Computed values

Al<sub>2</sub>Zn in P-3m1, -2% isotropic strain within the (0001) plane by DFT-r2SCAN → D(E) averaged from about 0.2 eV below to about 0.2 eV above E<sub>F</sub> 0.330 states/eV per atom, average Fermi velocity 13.09 10⁵ m/s, energy difference ΔE with respect to the unstrained lattice 9.928 meV per atom, average in-plane stress (tensile positive) -5.030 GPa
Al<sub>6</sub>TiW in C2/m, +3% strain along the [010] axis, no transverse cell relaxation by DFT-PBEsol → D(E) averaged from about 0.2 eV below to about 0.2 eV above E<sub>F</sub> 0.354 states/eV per atom, energy difference ΔE with respect to the unstrained lattice 9.532 meV per atom, axial stress under uniaxial loading (tensile positive) 6.522 GPa